First-principles data

Formula; System; Theory; Remark; Nuclear quadrupole coupling constant C_Q of ¹⁷O [MHz]
melt-quenched amorphous InGaZnO4 (quench rate 3 K/ps); "O atom (bonded to 2 In and 1 Ga; 2.93 Å from the defect) at an O vacancy (charge 0; the missing O was bonded to 2 In and 1 Ga; nearest metals Ga at 1.5 Å, In at 1.8 Å, In at 2.4 Å, Zn at 3.2 Å and Zn at 3.2 Å)"; LAK on r2SCAN geometries; "such values missed their lab check; a learned potential made the glass"; 3.53